First-principles data

- [Ge(H$_{2}$O)$_{4}$]²⁺ + C$_{2}$H$_{4}$NO$_{2}$⁻ = [Ge(C$_{2}$H$_{5}$NO$_{2}$)(OH)(H$_{2}$O)]⁺ + 2 H$_{2}$O (aqueous), ligand, in any protonation state: glycinate: ωB97M-V/SMD//B3LYP-D4 with no outer waters (remark: this method missed its lab check; the method's mean absolute error on like measurements is 9.3 log units) log10 of the complex formation constant at 25 °C 25.7, standard Gibbs energy of reaction (Δ$_{r}$G°) at 25 °C -146.7 kJ mol⁻¹
- substitution of H$_{2}$O in [RuI(H$_{2}$O)$_{5}$]²⁺ by I⁻ to give [RuI$_{2}$(H$_{2}$O)$_{4}$]⁺ in water: LC-ωPBE-D3(BJ)/SMD//B3LYP-D4 with no outer waters (remark: the same calculation in ωB97M-V/SMD missed its lab check; the method's mean absolute error on like measurements is 10.4 log units) log10 of the complex formation constant at 25 °C 9.4
- substitution of H$_{2}$O in [Mn(H$_{2}$O)$_{6}$]²⁺ by I⁻ to give [MnI(H$_{2}$O)$_{5}$]⁺ in water: ωB97M-V/C-PCM//B3LYP-D4 with no outer waters (remark: the same calculation in ωB97M-V/SMD missed its lab check) log10 of the complex formation constant at 25 °C 3.8
- [Ce(H$_{2}$O)$_{8}$]³⁺ + C$_{6}$H$_{6}$NO$_{6}$³⁻ ⇌ [Ce(C$_{6}$H$_{6}$NO$_{6}$)(H$_{2}$O)$_{5}$] + 3 H$_{2}$O (aq), ligand, in any protonation state: nitrilotriacetate: LC-ωPBE-D3(BJ)/SMD//B3LYP-D4 with no outer waters (remark: the same calculation in ωB97M-V/SMD missed its lab check; the method's mean absolute error on like measurements is 10.4 log units) log10 of the complex formation constant at 25 °C 29.9
- displacement of 2 H$_{2}$O from [Hg(C$_{3}$H$_{4}$N$_{2}$)(H$_{2}$O)$_{5}$]²⁺(aq) by C$_{3}$H$_{4}$N$_{2}$(aq) to form [Hg(C$_{3}$H$_{4}$N$_{2}$)$_{2}$(H$_{2}$O)$_{3}$]²⁺(aq), ligand, in any protonation state: imidazole: PBE0-D3(BJ)/SMD//B3LYP-D4 with 12 explicit outer waters (remark: the same calculation in ωB97M-V/SMD missed its lab check; the method's mean absolute error on like measurements is 3.3 log units) log10 of the complex formation constant at 25 °C 10.7
- the aqueous equilibrium [Co(H2O)6]²⁺ + C6H8N3O2⁻ ⇌ [Co(C6H8N3O2)(H2O)3]⁺ + 3 H2O, ligand, in any protonation state: L-histidinate: r²SCAN-D4/SMD//B3LYP-D4 with no outer waters (remark: the same calculation in ωB97M-V/SMD missed its lab check; the method's mean absolute error on like measurements is 10.1 log units) log10 of the complex formation constant at 25 °C 19.8